Simulation summary

Calculations on the gas-phase dissociation ZrCl2(OMe)⁺ → ZrCl2 + OCH3⁺ (rearranged) with ωB97M-V//ωB97X-D3(BJ) (remark: not checked against measurements) yield a dissociation energy D_0 of 5.24 eV.

Calculations on the gas-phase dissociation 1,2,4,5-C6H2F4⁺ → C6H2F3 (SMILES Fc1[c]cc(F)c(F)c1) + F⁺ (parent molecule: 1,2,4,5-tetrafluorobenzene) with ωB97M-V//ωB97X-D3(BJ) (remark: not checked against measurements) yield a dissociation energy D_0 of 13.70 eV.